DFT results

* HgBe3S2Se2 in Pmm2: SCAN+rVV10 calculated band gap 1.80 eV
* Si3Ge2Sn in P3m1: HSE06 calculated band gap 0.48 eV
* Ga3AlP2Sb2 in Pmm2: HSE06 calculated band gap 0.94 eV
* Sn6Se2Te3S in C2: optB86b-vdW calculated band gap 0.00 eV
* Cs2NiPdCoS4 in C2/m: r²SCAN0 calculated band gap 3.22 eV
* GeSi2 in C2/m: TPSSh calculated band gap 1.05 eV
* CaWO4 in I41/a: ωB97X calculated band gap 11.08 eV
* AgInSeTe in I212121: HSE06 calculated band gap 0.93 eV
* Pb2MgSn3Se6 in C2/m: r²SCAN0 calculated band gap 1.50 eV
* SrCa3Te3S in Amm2: r²SCAN+D3(BJ)-ATM calculated band gap 1.84 eV
* Mg6Se2TeS3 in P1: HSE06 calculated band gap 3.49 eV
* Cs2Cd2SPo2 in C2/m, under uniaxial strain of +2% in the [001] direction: r²SCAN+SOC calculated band gap 0.92 eV